Computed values

Task: estimate the DFT (PBEsol) result for CoCuAs in F-43m.
Answer: lowest optical phonon at the zone centre (negative if imaginary) 191.4 cm⁻¹

Task: estimate the MACE-MPA-0 (machine-learned potential) result for Sc4O in Cmce.
Answer: lowest optical phonon at the zone centre (negative if imaginary) 107.1 cm⁻¹

Q: What does PET-OMat-S (machine-learned potential) give for tetragonal yttrium disilicide?
A: The lowest optical phonon at the zone centre (negative if imaginary) is 96.02 cm⁻¹.

Task: estimate the r2SCAN meta-GGA result for InGaAlSb3 in Cm (+1.5% uniaxial strain along [001]).
Answer: lowest optical phonon at the zone centre (negative if imaginary) 49.92 cm⁻¹

Q: What does MACE-MPA-0 (machine-learned potential) give for Sc2SbSe in R-3m?
A: The lowest optical phonon at the zone centre (negative if imaginary) is 122.7 cm⁻¹.

Q: What does MACE-MPA-0 (machine-learned potential) give for ZrAgPb in I4/mmm?
A: The lowest optical phonon at the zone centre (negative if imaginary) is 50.35 cm⁻¹.

Task: estimate the r2SCAN meta-GGA result for U2Zr in P6/mmm.
Answer: lowest optical phonon at the zone centre (negative if imaginary) 108.9 cm⁻¹

Q: What does SevenNet-l3i5 (machine-learned potential) give for Zn9Te2SeC9 in P-62m?
A: The lowest optical phonon at the zone centre (negative if imaginary) is -161.5 cm⁻¹.

Task: estimate the DFT-LDA result for Mn2NiGe in P4/mmm.
Answer: lowest optical phonon at the zone centre (negative if imaginary) 163.0 cm⁻¹

Task: estimate the DFT (PBEsol) result for Cu3AuSn6 in R-3m.
Answer: lowest optical phonon at the zone centre (negative if imaginary) 39.58 cm⁻¹

Task: estimate the HSE06 hybrid DFT result for Co2CuAl in P4/mmm (remark: doubtful: it relaxed to a cell whose proportions differ from the given one's by over 8%).
Answer: lowest optical phonon at the zone centre (negative if imaginary) 162.7 cm⁻¹

Task: estimate the DFT (PBEsol) result for MoIr3Ni2 in C2/m.
Answer: lowest optical phonon at the zone centre (negative if imaginary) 114.4 cm⁻¹

Q: What does PET-OMAD-S (machine-learned potential) give for Cd4HgZnTe6 in P3m1?
A: The lowest optical phonon at the zone centre (negative if imaginary) is 16.26 cm⁻¹.

Task: estimate the DFT (PBEsol) result for Ni3Co2 in C2/c.
Answer: lowest optical phonon at the zone centre (negative if imaginary) 150.3 cm⁻¹

Q: What does SevenNet-0 (machine-learned potential) give for HfZr3GeO10 in R3m?
A: The lowest optical phonon at the zone centre (negative if imaginary) is -170.2 cm⁻¹.

Q: What does MACE-MPA-0 (machine-learned potential) give for Pb5SnZnS7 in R3m?
A: The lowest optical phonon at the zone centre (negative if imaginary) is -38.02 cm⁻¹.

Q: What does HSEsol give for Nb3AlN2 in P6_3/mmc?
A: The lowest optical phonon at the zone centre (negative if imaginary) is 60.54 cm⁻¹.

Task: estimate the r2SCAN+D3(BJ) result for C3H6N2S in P2_1/c (remark: doubtful: the cells may differ in a second way, such as a distortion that only some of them made, so their differences needn't come from the stated change).
Answer: lowest optical phonon at the zone centre (negative if imaginary) -56.24 cm⁻¹

Q: What does PET-OMat-S (machine-learned potential) give for NbV2Sn6 in C222?
A: The lowest optical phonon at the zone centre (negative if imaginary) is 70.09 cm⁻¹.

Q: What does PET-OMat-S (machine-learned potential) give for BeCaO2 in I-42d?
A: The lowest optical phonon at the zone centre (negative if imaginary) is 148.3 cm⁻¹.

Q: What does rVV10 give for C29H23OP in Cc (at 0.5 GPa)?
A: The lowest optical phonon at the zone centre (negative if imaginary) is 33.52 cm⁻¹.

Task: estimate the PET-OMat-S (machine-learned potential) result for TaTiWMo5 in I4mm.
Answer: lowest optical phonon at the zone centre (negative if imaginary) 118.2 cm⁻¹

Task: estimate the HSE06 hybrid DFT result for PdNiCuSn in Pmmm (+1.2% shear strain between [001] and [010]).
Answer: lowest optical phonon at the zone centre (negative if imaginary) 115.7 cm⁻¹

Q: What does MACE-MPA-0 (machine-learned potential) give for CuCo3Al2 in P4/mmm?
A: The lowest optical phonon at the zone centre (negative if imaginary) is 147.2 cm⁻¹.

Q: What does SevenNet-l3i5+D3(BJ) (machine-learned potential) give for CsGaSe2 in C2/c?
A: The lowest optical phonon at the zone centre (negative if imaginary) is 26.42 cm⁻¹.

Task: estimate the DFT (PBEsol) result for Rb2AsGeH in P21/m.
Answer: lowest optical phonon at the zone centre (negative if imaginary) 39.27 cm⁻¹

Q: What does r2SCAN meta-GGA give for monoclinic cadmium metasilicate?
A: The lowest optical phonon at the zone centre (negative if imaginary) is 39.80 cm⁻¹.

Q: What does PET-OMat-S (machine-learned potential) give for PdIr2Si2 in P-3m1?
A: The lowest optical phonon at the zone centre (negative if imaginary) is 112.3 cm⁻¹.

Task: estimate the PET-OMAD-S (machine-learned potential) result for Hg3PI3 in Pm.
Answer: lowest optical phonon at the zone centre (negative if imaginary) 17.46 cm⁻¹

Q: What does PET-MAD-S 1.6 (machine-learned potential) give for Cs3RbK2As2 in P3m1?
A: The lowest optical phonon at the zone centre (negative if imaginary) is 36.02 cm⁻¹.

Q: What does SevenNet-0 (machine-learned potential) give for ZrNbF6 in Fm-3m?
A: The lowest optical phonon at the zone centre (negative if imaginary) is -36.38 cm⁻¹.

Task: estimate the PET-MAD-S 1.6 (machine-learned potential) result for WPd7 in I4/mmm.
Answer: lowest optical phonon at the zone centre (negative if imaginary) 95.34 cm⁻¹